First-principles data

cooperite (PtS), at a pressure of 12 GPa | GW (G0W0@PBE) | theoretical band gap: 0.85 eV; vs lab value: PtS (P42/mmc) at ambient pressure: optical gap = 0.8 eV (298 K)
ordered Na0.25Li0.75Cl [#221] | GGA-PBEsol | highest zone-centre vibration of the computed cell: 285.7 cm⁻¹ | energy of mixing from NaCl and LiCl in the Fm-3m structure: 30.98 meV/atom